DFT results

With r2SCAN+rVV10 with HSE06 band edges, we obtain for Mg on Ga's site in BiIn2GaS6 (space group P21/m) a unpaired electrons (charge 0) of 1 and a unpaired electrons (charge -1) of 0.00.
With r2SCAN, we obtain for the (10-11) surface of strontium nickel germanide (SrNi2Ge) (space group P63/mmc, #194) (terminated by Ge over Ni and, on the other side, terminated by Ni over Ni and Sr) a mean surface energy of 1.36 J/m² and a mean tensile surface stress averaged over directions of 0.5 N/m.